First-principles data

| crystal | symmetry | functional | remark | formation energy [eV/atom] | experiment |
|---|---|---|---|---|---|
| IrNi₃CuAl₅ | #99 | LDA | doubtful: it includes the strain energy of another functional's geometry | -0.65 | - |
| PdPt₂Ni₃Si₆ | #99 | optB88-vdW | - | -0.38 | - |
| ordered GaSe₀.₆₂₅S₀.₃₇₅ | #156 | PBE+D3(BJ) | - | -0.62 | - |
| GaB₃N₂P₂ | #156 | PET-OMAD-S (machine-learned potential) | - | -0.36 | - |
| alpha-cristobalite silica | - | vdW-DF-C09 | - | -2.75 | formation enthalpy = -909.5 kJ/mol (α-cristobalite, 298 K) |
| BaSc₂ZrO₆ | #155 | r2SCAN | - | -3.47 | - |
| CsCl-type thorium monoarsenide | - | PBEsol | - | -1.16 | - |
| SnPt₂S₃Se₃ | #156 | LDA | doubtful: it includes the strain energy of another functional's geometry | -0.48 | - |